Calculated properties

Formula  System  Method  Remark  Result
rearranged a-Si3N4 + F + NH system  one impact of a neutral 25 eV Br atom, normal incidence at 0 K, aimed 0.1 Å off the highest Si, the path missing an F 0.6 Å above the top by 0.69 Å and an Si 0.8 Å below the top by 0.10 Å, when the force on the projectile is largest  r2SCAN molecular dynamics  one trajectory, not a mean; a learned potential made the glass  force felt by the impacting particle 17.7 eV/Å; nearest-neighbour projectile–F separation d_NN 1.65 angstrom; projectile depth below the topmost host atom (negative if above) -1.84 angstrom; projectile KE 17.16 eV
van der Waals heterobilayer of ZnBr2 (CdI2 structure) on PtSe2, antiparallel, in AbC AcB stacking  sites labeled bottom to top, uppercase for anions and lowercase for cations, strained to the same lattice parameter  rev-vdW-DF2  not checked against measurements; sensitive to the choice of valence shells  spacing of the atomic planes bounding the van der Waals gap 3.151 angstrom
Pb/Pt(111) (single adatom)  -  r2SCAN+rVV10  the program warned about an electronic state  shortest interatomic distance to Pt at the top of the lowest hopping barrier 2.67 angstrom; transition-state height above the clean surface's topmost atom, for the lowest-barrier hop 2.25 angstrom; net Bader charge at the saddle point of the lowest-energy hopping path 0.78 e; magnitude of the adatom's Hirshfeld magnetic moment (spin only) at the easiest hop's transition state 0.00 μ_B
gaseous Ge(iPr-amd)  name: (N,N'-diisopropylacetamidinato)germanium  ωB97M-V//ωB97X-D3(BJ)  not checked against measurements  adiabatic electron affinity including structural rearrangement of the anion 0.14 eV
a-In–Ga–Zn–O with cation ratio In:Ga:Zn = 1:2:1  In atom (with a share of the trapped electrons; neighbours O at 2.21, 2.26 and 2.31 Å; nearest metal Zn at 2.75 Å; 1.64 Å from the defect) at an O vacancy holding one H (charge -1; as H on metal; the missing O was bonded to 1 In, 1 Ga and 1 Zn; nearest metals In at 1.6 Å, Zn at 1.9 Å, Ga at 2.1 Å, Ga at 3.1 Å and Ga at 3.3 Å)  r2SCAN  such values missed their lab check, which had only other elements; a learned potential made the glass; it may ionize in a larger cell; metals trap two of the electrons, and in HSE06 such forms are almost never as stable as charge +1; includes a lasting rearrangement of the glass  ¹¹⁵In quadrupolar coupling constant C_Q -238 MHz; quadrupolar asymmetry 0.32
aqueous reaction of the HF2⁻ ion with ZrF3-NH2 (a model cluster for the oxidised surface of zirconium nitride) that breaks the Zr–N bond  3 additional explicit waters, etchant concentration 1 mol/L, via initial coordination of the entering group to the metal  PBE0-D3(BJ)/SMD//B3LYP-D4  this method missed its lab check; the change with temperature is unreliable; the metal has fewer neighbors than in many solids, so may react far more easily than its film; the metal may hold too few waters; ωB97M-V's barriers on metals are below measured ones  log10 of the Eyring rate constant per bond (s⁻¹) at 80 °C and 1 M etchant 5.8
HfO2/Ge(001)  O atom (bonded to 1 Ge at 1.75 Å and 1 Hf at 2.10 Å with an angle of 155°; 3.2 Å from the defect's centre; 0.6 Å into the amorphous HfO2 from the interface) at a Ge dangling bond (backed by three Ge) with added F (charge 0; 0.1 Å into the amorphous HfO2 from the interface) in a stack  PBEsol ΔSCF on HSE06 geometries  atoms' shifts narrowly missed their lab check; one small model of the interface; includes a wider rearrangement of the stack; atoms move off their sites  O 1s binding energy shift relative to the average inside the defect-free amorphous HfO2 -0.51 eV; initial-state contribution to the O 1s core-level shift relative to the mean line position inside defect-free amorphous HfO2 0.24 eV; final-state contribution to the O 1s core-level shift relative to the mean line inside defect-free amorphous HfO2 -0.75 eV
B segregated to the Σ3(110) twist grain boundary of bcc W  areal solute density 1/0.85 nm⁻²  r2SCAN  not checked against measurements  surface segregation energy from an interstitial site in bulk W, solute at its most stable site on either fracture surface (negative if bound) -2.55 eV
the reaction CH3CH2OH* → CH3CH2O* + H* on Mo(110) precovered with 2.7 CH2CHCH2 per nm²  1.12 nm² cell  harmonic transition-state theory on r2SCAN+rVV10//rev-vdW-DF2  the same calculation in rev-vdW-DF2 missed its lab check on clean surfaces' barriers; any barrier to entering the layer is left out  log10 of the reactive uptake coefficient at 300 °C, excluding site blocking by the layer 0.0
amorphous In-Ga-Zn oxide (In:Ga:Zn = 2:3:1)  O atom (bonded to 1 In and 2 Ga; to 2 In and 1 Ga without the defect; 2.82 Å from the defect) at interstitial H (charge -1; as a hydroxyl; nearest metals Ga at 2.3 Å, Ga at 2.4 Å, In at 2.7 Å, In at 2.8 Å and In at 3.0 Å)  r2SCAN  such values missed their lab check; a learned potential made the glass; metals trap two of the electrons, and in HSE06 such forms are almost never as stable as charge +1; includes a lasting rearrangement of the glass  NQCC C_Q for ¹⁷O 5.15 MHz; quadrupolar asymmetry 0.42
amorphous In-Ga oxide (In:Ga = 1:1)  O atom (bonded to 3 In; 3.34 Å from the defect) at an O vacancy holding one H (charge -1; as H on metal; the missing O was bonded to 2 In and 1 Ga; nearest metals Ga at 1.9 Å, In at 2.3 Å, In at 2.5 Å, In at 3.6 Å and Ga at 3.7 Å)  r2SCAN  not checked against measurements; a learned potential made the glass; it may ionize in a larger cell; metals trap two of the electrons, and in HSE06 such forms are almost never as stable as charge +1; without the cell's charged background, about 0.2 eV higher per unit of positive charge; with the core hole its sign may differ  initial-state O 1s core-level binding energy shift relative to the O average in the defect-free film -0.19 eV; initial-state ΔBE(O 1s) vs. the same atom without the defect 0.11 eV
a-In–Ga–Zn–O with cation ratio In:Ga:Zn = 1:1:4  O atom (bonded to 4 Zn at 1.89 to 2.06 Å), quenched sample no. 5, free of defects  r2SCAN  such values missed their lab check; a learned potential made the glass  NQCC C_Q for ¹⁷O 1.14 MHz; quadrupolar asymmetry 0.76
reaction Rh(CH2CHCH2)(CO)2* → Rh(CH2CHCH2)(CO)* + CO* on Al/Rh-terminated RhAl(110) precovered with 7.9 H per nm²  lateral cell area: 1.01 nm²  RPBE//rev-vdW-DF2  -  intrinsic activation energy of the surface step, from the adsorbed reactant 0.37 eV; E_a,app (from the gas-phase reactant) -0.26 eV; transition-state energy relative to that on the clean surface, both referenced to the gas phase 1.00 eV
the reaction CH3CH2OH* → CH2CH2OH* + H* on Ru(0001) precovered with 1.9 chd per nm²  1.59 nm² cell, chd: 1,3-cyclohexadiene  r2SCAN+rVV10//rev-vdW-DF2  the same calculation in rev-vdW-DF2 missed its lab check on clean surfaces' barriers; the clean surface's cell may differ in width  transition-state energy relative to that on the clean surface, both referenced to the gas phase 0.51 eV
product complex of the gas-phase protolysis Ti(N(CH3)2)2Cl2 + HCOOH → Ti(N(CH3)2)(HCOO)Cl2 + HN(CH3)2  calculated as a singlet  PW6B95-D3(BJ)//ωB97X-D3(BJ)  not checked against measurements  enthalpy minus the summed enthalpies of the isolated reactants, all at 298 K -121.8 kJ/mol
the aqueous oxidation of the Ge-H bond of Ge(GeH3)F2-H (a cluster model of germanium) by peracetic acid  3 further explicit waters, etchant at 1 mol/L, multistep oxidation  ωB97M-V/SMD//B3LYP-D4  this method missed its lab check; probably too high, as this functional overestimates saddles with a long O-O bond  G_rel of TS2 (H–O formation + Ge–H scission + O–O scission + H transfer, 25 °C, zero at isolated reactants) 126.8 kJ/mol